Within r2SCAN, tetragonal Pb2Cl5F (I4mm, No. 107) (remark: doubtful: the cell and its end members may not have kept one structure) is found to have a mixing enthalpy with respect to Fm-3m PbF3 and Fm-3m PbCl3 of -11.07 meV per atom.